DFT results

PtCu₄ (No. 87), (001) face, 3.7 Å thick film | SOGGA | DOS near EF (about ±0.2 eV): 0.373 states/eV per atom
Na₂RaAs₂ (No. 139), Si atom occupying an As lattice site, site fraction 1/18 | TM (remark: doubtful: it includes the strain energy of another functional's geometry) | energy of substitution: 1.56 eV
SrCaMnSe₃ (No. 63) | HSE06 hybrid DFT (remark: not the ground state) | calculated maximum gap around the Fermi energy: 2.167 eV | calculated highest occupied to lowest unoccupied eigenvalue gap: 2.167 eV | maximum spin magnetic moment on a single atom: 4.430 Bohr magnetons
Mg2Ir5B2Ge (P4/mbm), Ga substituting for Ge, 1 in 4 | SCAN+rVV10 | DOS near EF (about ±0.4 eV): 0.158 states/eV per atom